[LAK on r²SCAN geometries] amorphous InGaZnO4 (cooled at 3 K/ps), In atom (bonded to 6 O; 3.62 Å from the defect) at interstitial H (charge -1; as H on metal; nearest metals Ga at 1.7 Å, Zn at 1.8 Å, Ga at 2.5 Å, In at 2.9 Å and In at 3.2 Å) (remark: such values missed their lab check, which had only other elements; a learned potential made the glass; usually not the lowest form at this charge): quadrupole coupling constant C_Q of ¹¹⁵In = -228 MHz
[LAK on r²SCAN geometries] amorphous In2O3, In atom (bonded to 6 O; 3.26 Å from the defect) at interstitial H (charge -1; as H on metal; nearest metals In at 1.8 Å, In at 2.0 Å, In at 2.5 Å, In at 3.3 Å and In at 3.7 Å) (remark: such values missed their lab check, which had only other elements; a learned potential made the glass; usually not the lowest form at this charge): quadrupole coupling constant C_Q of ¹¹⁵In = -235 MHz
[HSE06 on r²SCAN geometries] amorphous In-Ga-Zn oxide (In:Ga:Zn = 10:1:1), In atom (bonded to 6 O; 3.86 Å from the defect) at an O vacancy (charge 0; the missing O was bonded to 3 In; nearest metals In at 1.5 Å, In at 1.9 Å, In at 2.6 Å, In at 3.0 Å and In at 3.5 Å) (remark: such values missed their lab check, which had only other elements; a learned potential made the glass): quadrupole coupling constant C_Q of ¹¹⁵In = -155 MHz
[r²SCAN] amorphous In-Ga-Zn oxide (In:Ga:Zn = 4:2:3), In atom (bonded to 5 O; 3.91 Å from the defect) at an O vacancy (charge +2; the missing O was bonded to 2 In, 1 Ga and 1 Zn; nearest metals Zn at 2.0 Å, In at 2.3 Å, In at 2.4 Å, Ga at 2.5 Å and Ga at 2.7 Å) (remark: such values missed their lab check, which had only other elements; a learned potential made the glass): quadrupole coupling constant C_Q of ¹¹⁵In = -194 MHz, quadrupolar asymmetry parameter η_Q = 0.34